PET-MAD-S 1.6+D3(BJ) (machine-learned potential) run on ordered HfPtSe0.5S3.5, two-dimensional structure finished: mixing enthalpy ΔH_mix with respect to HfPtSe4 and HfPtS4 in the same 2D structure = -15.64 meV per atom